Computed values

[rev-vdW-DF2] the reaction CH2CH* → C2H2* + H* on Ni-terminated δ-Ni2Si(100) (axes b < a < c): C-H distance in the transition state (breaking bond) = 1.74 Å, magnitude of the transition state's imaginary frequency (rigid slab) = 701 cm-1, net Bader charge on the adsorbate in the transition state = -1.05 e, zero-point correction to the forward barrier = -0.17 eV
[r2SCAN meta-GGA] In-Ga-Zn oxide (amorphous, 2:1:2 metal atomic ratio), In atom (with a share of the trapped electrons; neighbours O at 2.14, 2.18, 2.33 and 2.60 Å; nearest metal In at 2.81 Å; 4.12 Å from the defect) at interstitial H (charge -1; as a hydroxyl; nearest metals Zn at 2.3 Å, Zn at 2.4 Å, In at 2.5 Å, In at 2.7 Å and In at 3.3 Å) (remark: such values missed their lab check, which had only other elements; a learned potential made the glass; metals trap two of the electrons, and in HSE06 such forms are almost never as stable as charge +1; includes a lasting rearrangement of the glass): quadrupole coupling C_Q of ¹¹⁵In = -319 MHz, field-gradient asymmetry η = 0.57
[transition-state theory on r2SCAN+rVV10] amorphous TiO2 with 4.1 OH per 100 Å² of surface, reaction O-H* + Ti(NMe2)4 → O-Ti(NMe2)3* + HNMe2 (Ti(NMe2)4 = tetrakis(dimethylamido)titanium) at a full inhibitor layer of aniline (bound by aniline + OH* → C6H6N* + H2O; 2.7 per nm²), cell footprint 1.46 nm², gas pressure set to 10 Pa (remark: not checked against measurements; a surface atom is drawn up, over an unknown barrier; one patch of a glass that a learned potential made; with estimated vibrations): Arrhenius activation energy of desorption of the gaseous product (250 °C) = 1.11 eV, log10 of the prefactor of desorption of the gaseous product in s⁻¹ (250 °C) = 18.1, log10 of the rate constant of desorption of the gaseous product in s⁻¹ (250 °C) = 7.4
[rev-vdW-DF2] Al(Me-amd)(CH3CH(CH2)CH3)2 on the mixed Al/Co termination of CoAl(110), Me-amd: N,N'-dimethylacetamidinate (remark: the program warned about an electronic state): zero-point energy change on adsorption = -0.04 eV, net Bader charge on the adsorbate = -0.27 e, work function change on adsorption (one adsorbate per 1.6 nm²) = -0.88 eV, highest harmonic wavenumber of the adsorbate = 3077 cm-1
[r2SCAN ΔSCF] a-HfO2/a-SiO2 between TiN(001) electrodes with 1.7 extra O atoms per nm², Si atom (bonded to 4 O at 1.61 to 1.63 Å; 3.5 Å into the amorphous SiO2 from the electrode's outer plane) in a stack (remark: atoms' shifts narrowly missed their lab check; one small model of the interface; the oxide's binding energies are probably too high): core-level Si 2p binding energy (from the Fermi level, calibrated to one measured line) = 102.93 eV
[CCSD(T)//ωB97X-D3(BJ)] the gas-phase dissociative ionization e⁻ + MgCl(OMe) → MgCl + OCH3⁺ (rearranged) + 2 e⁻ (remark: not checked against measurements): thermochemical threshold energy at 0 K = 11.30 eV
[a collision-limit estimate on ωB97M-V//PBE0-D3(BJ)] the gas-phase reaction SnCl2 → SnCl + Cl (remark: not checked against measurements; spin-orbit coupling is treated only roughly): log10 of an upper bound on the high-pressure rate constant in s⁻¹ (200 °C) = -26.0, log10 of an upper bound on the high-pressure rate constant in s⁻¹ (300 °C) = -18.8, log10 of an upper bound on the high-pressure rate constant in s⁻¹ (400 °C) = -13.6
[PBEsol ΔSCF on r2SCAN+rVV10 geometries] AlN(0001) with OH (θ = 3/4) and H2O (θ = 1/4) coadsorbed on separate top-layer Al atoms, surface O atom (bonded to H and Al; accepting an H bond from O; level with the surface's top heavy atom; one of 9 alike) (remark: its lab check passed, but had no case like this; the slab has an unscreened polarization field; the surface is metastable, as it has a lower form): core-level O 1s binding energy (from the vacuum level, calibrated to one measured line) = 536.28 eV
[r2SCAN molecular dynamics] clean Pt(111), one impact of a neutral 4 eV Xe atom, 45° off-normal incidence, aimed along a line 1.34 Å from one top-layer Pt atom and 1.03 Å from another, substrate temperature 0 K, depths relative to the highest substrate atom, negative above it (remark: one trajectory, not a mean): kinetic energy of the projectile (at 1.3 fs) = 4.06 eV, kinetic energy of the projectile (at 27.2 fs) = 4.10 eV, kinetic energy of the projectile (at 53.6 fs) = 4.13 eV, kinetic energy of the projectile (at 80 fs) = 4.07 eV, kinetic energy of the projectile (at 107 fs) = 3.69 eV, kinetic energy of the projectile (at 136.1 fs) = 2.84 eV
[r2SCAN meta-GGA] an extra Ta atom in amorphous Ta4N, relaxed from the largest voids, mean over sites (remark: this method missed its lab check; a learned potential made the glass; other atoms move most in some hops; single hops understate the barrier to diffusion): barrier of the easiest single hop = 2.39 eV, solution energy at the easiest hop's saddle (against bulk Ta) = 2.58 eV
[PBE0-D3(BJ)/SMD//B3LYP-D4 with no outer waters and a literature proton hydration energy] loss of H⁺ from the C2H6NO2⁺ cation to give neutral C2H5NO2 in water, ligand, in any protonation state: glycinate (remark: the same calculation in ωB97M-V/SMD missed its lab check; the method's mean absolute error on like measurements is 3.8 log units): pKa at 25 °C = 3.4
[DFT (PBEsol)] anatase TiO2 with 1 Al for Ti and 1 V for Ti in 16 formula units, lowest arrangement found, stress-free, space group P1, the ideal anatase cell's axes a ≤ b (remark: not checked against measurements; the cell is polar, so this may be a frozen ferroelectric's response; includes local shifts around the defects): ionic polarization from formal charges = 3.9 μC/cm²
[HSE06 on r2SCAN+rVV10 geometries] antipolar orthorhombic (Pbca) Hf0.5Zr0.5O2 with Ca on 3.12% of the cation sites and compensating vacancies on 1.56% of the O sites, clamped to the polar phase's (001) plane at -3% biaxial strain, in its own lowest orientation, one quasi-random Zr16Hf15CaO63 cell (remark: not checked against measurements): energy relative to the polar Pca21 film = -84.4 meV per formula unit
[r2SCAN meta-GGA] Fe segregated at the Σ9 (114)[1-10] symmetric tilt grain boundary in bcc Mo, solute coverage of one atom per 0.84 nm² (remark: not checked against measurements): free-surface segregation energy from a substitutional site in bulk Mo (negative if bound) (solute left where the cleavage finds it) = -0.81 eV
[LAK ΔSCF on r2SCAN geometries] low-density non-crystalline InGaZnO4 (mass density 5.53 g/cm³), Ga atom (neighbours O at 1.84, 1.86, 1.87 and 1.89 Å; nearest metal Zn at 3.05 Å), quenched sample no. 6, free of defects (remark: not checked against measurements; a learned potential made the glass): core-level Ga 2p binding-energy shift (relative to its element's mean in the defect-free film) = 0.21 eV
[r2SCAN-D4//PBE0-D3(BJ)] gaseous [MoF4]2 (remark: a ground state's spin is unsure): energy of the broken-symmetry singlet relative to the quintet = 1.5 kJ/mol
[r2SCAN + transition-state theory with r2SCAN vibrations] Pt2Si (diplatinum silicide) in I4/mmm, at stoichiometry (remark: this method missed its lab check on diffusion in compounds; a lower path may exist): Arrhenius activation energy at 300 °C of the net-transport (not tracer) diffusivity of Pt (along c) = 2.99 eV, log10 of the net-transport (not tracer) diffusivity of Pt in cm²/s at 100 °C (along c) = -41.5, log10 of the net-transport (not tracer) diffusivity of Pt in cm²/s at 300 °C (along c) = -27.4, log10 of the net-transport (not tracer) diffusivity of Pt in cm²/s at 400 °C (along c) = -23.5, prefactor of the net-transport (not tracer) diffusivity of Pt (along c) = 0.07 cm²/s, activation volume of the net-transport (not tracer) diffusivity of Pt (along c) = 0.84 atomic volumes
[ωB97X-D3(BJ)] gaseous MoS⁻, sextet, anion of: molybdenum monosulfide: Mo-S distance = 2.197 Å
[HSE06 hybrid DFT] C40 vanadium disilicide, r2SCAN lattice parameters and atomic positions: mean Fermi velocity = 4.09 ×10⁵ m/s
[a collision-limit estimate on r2SCAN-D4//PBE0-D3(BJ)] the gas-phase reaction [InH2(OEt)]2 → 2 InH2(OEt) (remark: not checked against measurements): log10 of an upper bound on the high-pressure rate constant in s⁻¹ (200 °C) = -2.9, log10 of an upper bound on the high-pressure rate constant in s⁻¹ (300 °C) = 1.1, log10 of an upper bound on the high-pressure rate constant in s⁻¹ (400 °C) = 4.0
[r2SCAN+rVV10] wurtzite GaN (10-10) slab model (space group P63mc, 5 cation layers, no substrate), before adsorption (remark: this method missed its lab check): change from the bulk in the spacing between cation layers 1 and 2 (counted from the surface, mean of both faces) = -2.8 %, change from the bulk in the spacing between cation layers 2 and 3 (counted from the surface, mean of both faces) = -0.6 %
[ωB97M-V/SMD//B3LYP-D4] aqueous oxidation of the Ge-Ge bond of GeH2(GeH3)-GeH3 (a cluster model of germanium) by peracetic acid with HF, 3 extra explicit H2O, preassociated etchant at 1 mol/L, concerted oxidation (remark: this method missed its lab check; B3LYP-D4 and ωB97M-V disagree, so the saddle may be misplaced; probably too high, as this functional overestimates saddles with a long O-O bond; ωB97M-V's barriers for Ge and SiGe are far above those from measured etch rates): gas-phase electronic part of the Gibbs energy barrier at 25 °C = 125.4 kJ/mol, continuum solvation part of the Gibbs energy barrier at 25 °C = -16.4 kJ/mol, zero-point part of the Gibbs energy barrier at 25 °C = -4.0 kJ/mol, thermal enthalpy part of the Gibbs energy barrier at 25 °C = 3.6 kJ/mol, entropic (-TΔS) part of the Gibbs energy barrier at 25 °C = 46.2 kJ/mol
[r2SCAN-D4//ωB97X-D3(BJ)] cleavage of the CF3CH2CH2–H bond in gas-phase CF3CH2CH3, parent molecule: 1,1,1-trifluoropropane (remark: not checked against measurements): bond dissociation energy at 0 K = 4.13 eV
[ωB97M-V without VV10//ωB97X-D3(BJ)] gaseous LaHEt2, name: diethylhydridolanthanum: dipole moment = 3.35 D